DFT results

NaCl-type cadmium monosulfide (+0.5% uniaxial strain parallel to [111]) was studied in PBEsol+D3(BJ), where its energy relative to the unstrained structure equals 0.115 meV/atom and its σ_uniaxial (tensile > 0) equals 0.462 GPa.